Simulation summary

MoC (P63/mmc) (at 10 GPa) was studied in DFT-PBE, where its density equals 8.792 g/cm³, its mean distance to the nearest neighbour equals 2.186 Å and its mean distance from the C site to its 6 nearest neighbours equals 2.186 Å. Experiment gives MoC (phase not stated) at ambient pressure a density of 9.15 g/cm³ (298 K).
Mn2 Mo1 Pt1 (No. 216) was studied in WC, where its calculated band gap equals 0.00 eV.